1. 3C-SiC in F-43m, Pb on C's site, neutral, 1e20 defects/cm³: PBEsol (partly with r²SCAN force constants) + T-matrix and Boltzmann transport (remark: the same calculation in r2SCAN missed its lab check) κ_L reduction at 300 K 71 %, increase in inverse thermal conductivity at 300 K 5.0 m K/kW
2. silicon, carbon at an interstitial site (C_i), net charge +1, 1 unpaired e⁻, 1E20 defects/cc, free-carrier scattering omitted: HSE06 (partly with r²SCAN force constants) + T-matrix and Boltzmann transport (remark: the same calculation in r2SCAN missed its lab check on dopants that give free carriers; leaves out scattering by the defect's spin or reorientation; from a small supercell, whose images affect the defect strongly) κ_L reduction at 300 K 54 %, increase in inverse thermal conductivity at 300 K 6.7 m K/kW